Computed values

rev-vdW-DF2 with spin-orbit coupling gives a 5-layer stack of MoS2 in AbA BcB AbA BcB CbC stacking (stacking listed bottom to top, anions in uppercase) (remark: not checked against measurements) an average electrostatic potential at the atoms of layer 2 relative to those of layer 1 (layers numbered from the bottom) of -51.1 mV, an average electrostatic potential at the atoms of layer 3 relative to those of layer 2 (layers numbered from the bottom) of 60.2 mV, an average electrostatic potential at the atoms of layer 4 relative to those of layer 3 (layers numbered from the bottom) of -62.1 mV and an average electrostatic potential at the atoms of layer 5 relative to those of layer 4 (layers numbered from the bottom) of -10.3 mV.
HSE06 on r2SCAN+rVV10 geometries gives a 4-layer stack of H-MoTe2 in AbA BaB AcA CaC stacking (sites lettered from the bottom, anions in capitals) (remark: not checked against measurements) an average electrostatic potential at the atoms of layer 2 relative to those of layer 1 (layers numbered from the bottom) of 7.3 mV, an average electrostatic potential at the atoms of layer 3 relative to those of layer 2 (layers numbered from the bottom) of -50.4 mV and an average electrostatic potential at the atoms of layer 4 relative to those of layer 3 (layers numbered from the bottom) of -9.1 mV.
rev-vdW-DF2 with spin-orbit coupling predicts that a 3-layer MoSe2 nanosheet with mirror-symmetric AbA–BcB–AbA stacking (stacking listed bottom to top, anions in uppercase) (remark: not checked against measurements) has an average electrostatic potential at the atoms of layer 2 relative to those of layer 1 (layers numbered from the bottom) of -40.6 mV and an average electrostatic potential at the atoms of layer 3 relative to those of layer 2 (layers numbered from the bottom) of 40.6 mV.
rev-vdW-DF2 predicts that 4-layer WS2 with AbA BaB AcA CaC stacking (stacking listed bottom to top, anions in uppercase) (remark: not checked against measurements) has an average electrostatic potential at the atoms of layer 2 relative to those of layer 1 (layers numbered from the bottom) of 8.3 mV, an average electrostatic potential at the atoms of layer 3 relative to those of layer 2 (layers numbered from the bottom) of -60.7 mV and an average electrostatic potential at the atoms of layer 4 relative to those of layer 3 (layers numbered from the bottom) of -8.8 mV.
r2SCAN+rVV10 gives a 5-layer stack of WSe2 in AbA BcB CbC BcB CbC stacking (stacking listed bottom to top, anions in uppercase) (remark: not checked against measurements) an average electrostatic potential at the atoms of layer 2 relative to those of layer 1 (layers numbered from the bottom) of -39.3 mV, a charge transfer (CT) in electrons from lower layer 1 to upper layer 2 of 1.33 ×10¹² cm⁻², an average electrostatic potential at the atoms of layer 3 relative to those of layer 2 (layers numbered from the bottom) of -0.5 mV, a charge transfer (CT) in electrons from lower layer 2 to upper layer 3 of -0.02 ×10¹² cm⁻², an average electrostatic potential at the atoms of layer 4 relative to those of layer 3 (layers numbered from the bottom) of -0.3 mV and a charge transfer (CT) in electrons from lower layer 3 to upper layer 4 of 0.00 ×10¹² cm⁻².
HSE06 on r2SCAN+rVV10 geometries predicts that a 5-layer stack of BN in Ab Bc Ab Ba Cb stacking (stacking listed bottom to top, anions in uppercase) (remark: not checked against measurements) has an average electrostatic potential at the atoms of layer 2 relative to those of layer 1 (layers numbered from the bottom) of 129.6 mV, an average electrostatic potential at the atoms of layer 3 relative to those of layer 2 (layers numbered from the bottom) of -111.4 mV, an average electrostatic potential at the atoms of layer 4 relative to those of layer 3 (layers numbered from the bottom) of -4.9 mV and an average electrostatic potential at the atoms of layer 5 relative to those of layer 4 (layers numbered from the bottom) of -132.0 mV.
r2SCAN+rVV10 predicts that a 3-layer stack of InSe in AbbA CaaC AbbA stacking (stacking listed bottom to top, anions in uppercase) (remark: not checked against measurements) has an average electrostatic potential at the atoms of layer 2 relative to those of layer 1 (layers numbered from the bottom) of 15.1 mV, a charge transfer (CT) in electrons from lower layer 1 to upper layer 2 of -0.44 ×10¹² cm⁻², an average electrostatic potential at the atoms of layer 3 relative to those of layer 2 (layers numbered from the bottom) of -15.1 mV and a charge transfer (CT) in electrons from lower layer 2 to upper layer 3 of 0.44 ×10¹² cm⁻².
HSE06 on r2SCAN+rVV10 geometries predicts that a stack of α-In2Se3-type In2S3 (fourfold side up), α-In2Se3-type In2S3 (fourfold side down) and α-In2Se3-type In2S3 (fourfold side down) (bottom to top) in AcBbA BcCaB CaAbC stacking (stacking listed bottom to top, anions in uppercase) (remark: not checked against measurements) has an average electrostatic potential at the atoms of layer 2 relative to those of layer 1 (layers numbered from the bottom) of 16.4 mV and an average electrostatic potential at the atoms of layer 3 relative to those of layer 2 (layers numbered from the bottom) of -1700.4 mV.